Calculated properties

BaSiTe₃ [P1̄], (100) face, 22.6 Å slab
functional: HSE06
electron affinity: 3.3 eV